BiIn4Te3 in #139, neutral In vacancy defect (Vac_In) (next to 1 Bi and 5 Te), supercell size: 32 atoms by r2SCAN => average displacement of first-nearest-neighbor atoms away from the defect site 0.042 Å, largest host-atom relaxation distance 0.209 Å
(11-20) Al4NP3 surface in #160, 5.5 Å thick layer by BEEF-vdW => electron affinity (EA) 5.0 eV
monoclinic barium carbonate, neutral Cu in an interstitial position (Cu_i), 40-atom cell, chemical potentials of the pure elements by r²SCAN+rVV10 => ΔEf 4.5 eV
Ni3Rh in #221 by PBEsol => ΘD (elastic) 475.9 K
LaAg3Al in I4mm, (100) surface, 8.6 Å film by HSE06 (remark: doubtful: it includes the strain energy of another functional's geometry) => E_surf 0.9 J m-2
Sn3InRh4La2 in #115 by MS1 => near-Fermi-level density of states (DOS, window half-width ≈ 0.4 eV) 0.643 states/eV per atom
AlSc3O6 in #36, Cl substitutional on O (Cl_O) (site 2 of 4), on 1 of 24 sublattice sites by SOGGA11 => computed largest energy gap near the Fermi level 4.066 eV, computed energy separation between the highest filled and lowest empty states 0.084 eV
(010) In3Au6Sb2 surface in #14, 11.3 Å thick layer by TM => workfunction 4.4 eV
K2TiBr4I2 in C2/m, (001) surface, 12.5 Å film by HSE12 => computed smallest direct gap 2.814 eV
Ni5Sn in R32 by BLYP => near-Fermi-level density of states (DOS, window half-width ≈ 0.4 eV) 1.487 states/eV per atom, spin polarization near EF -10.21 %, maximum site-projected spin moment 0.147 μ_B
(100) NiCo2W surface in #139, 7.2 Å thick layer by EAM (force field) => E_surf 2.1 J m-2
Al11PdLa in #12 by HISS => near-Fermi-level density of states (DOS, window half-width ≈ 0.4 eV) 0.358 states/eV per atom
(110) SnCuRhMg surface in #216, 4.4 Å thick layer by r2SCAN => workfunction 3.7 eV
BiPd5Se2, In substitutional on Bi (In_Bi) in a sheet, on 1 of 4 sublattice sites by r²SCAN+SOC => near-Fermi-level density of states (DOS, window half-width ≈ 0.4 eV) 0.551 states/eV per atom
In3Zr3Sc in #176 by r²SCAN+rVV10 => computed electronic band gap 0.0 eV
Cu2Pt3W in #123 by optPBE-vdW => average volume per atom 15 Å3/atom
Ga6Cd3Zn2LiBa3 in #5 by r2SCAN => formation energy per atom -0.4 eV/atom
AlBa2Te4 in #11, Br substitutional on Te (Br_Te) (site 1 of 3), on 1 of 16 sublattice sites by HSE06 (remark: doubtful) => near-Fermi-level density of states (DOS, window half-width ≈ 0.4 eV) 0.111 states/eV per atom
Li2CaAg2As2 in R-3m by PBEsol => near-Fermi-level density of states (DOS, window half-width ≈ 0.2 eV) 0.136 states/eV per atom
(110) Cu7Ag2 surface in #71, 8.4 Å thick layer by r²SCAN+D4 => workfunction 4.6 eV
hexagonal diamond Si in P63/mmc, (10-11) surface, 7.3 Å film, hydrogen-capped by HSE06 => electron affinity (EA) 3.5 eV
CuCo2MnN in #10, Cr substitutional on Cu (Cr_Cu), on 1 of 6 sublattice sites by SevenNet-0 (machine-learned potential) => substitutional energy -0.1 eV
Ni3Co3Si4 in #25 by HSE06 => near-Fermi-level density of states (DOS, window half-width ≈ 0.4 eV) 0.241 states/eV per atom, spin polarization near EF -3.53 %, maximum site-projected spin moment 1.763 μ_B
(101) In2Zr4N surface in #141, 8.7 Å thick layer by LDA (remark: doubtful: it includes the strain energy of another functional's geometry) => E_surf 1.9 J m-2